monoclinic Y₄GaInSb₆ [Cm]; r2SCAN; calculated energy gap: 0.00 eV
orthorhombic NiZr₂P [Amm2]; r²SCAN+rVV10; calculated energy gap: 0.00 eV
CdZn3STe3 [Amm2]; HSE06; calculated energy gap: 1.65 eV
trigonal Ba₂CN₂F₂ [P-3m1], lattice fixed to that of Sr₂CN₂F₂; PBEsol; calculated energy gap: 3.95 eV
Cu6Si2N [Fm-3m]; HSE06; calculated energy gap: 0.00 eV
monoclinic AuRbCsF₆ [Cm], (010)-plane biaxial strain: +3%, cell clamped out of plane; r2SCAN; calculated energy gap: 0.00 eV
CaAg2Se2 [P-3m1], on the lattice of CaAg2Te2; HSE06; calculated energy gap: 1.26 eV
orthorhombic Al₃ScN₄ [Amm2]; HSE06; calculated energy gap: 4.13 eV
cubic CrMoV₂ [Fm-3m], under uniaxial strain of +1.5% in the [110] direction; r2SCAN; calculated energy gap: 0.00 eV
cubic Cd₃BeSe₄ [P-43m]; LDA (VWN); calculated energy gap: 0.92 eV
rhombohedral Zn₃CdSe₃Te [R3m]; HISS; calculated energy gap: 2.24 eV
tetragonal AgCsH₂I₄ [I422]; TPSSh; calculated energy gap: 1.79 eV